RPBE gives F_i in bcc Mo at the asymmetric Σ75 GB (3 -4 0)/(2 -11 10), 52.2° (rank 1 among 129 sites, lowest MLIP energy first, solute density 0.67 nm⁻²) (remark: not checked against measurements) a segregation energy from its most stable site in bulk Mo (negative if bound) of -2.85 eV.